Computed values

Formula & Symmetry & Theory & min(donor d weight at VB edge, acceptor d weight at CB edge) [%] \\
\hline
CoVO3F & Pc & r²SCAN+U & 65 \\
Mn2VSbO6 & P21/c & r²SCAN+U & 4 \\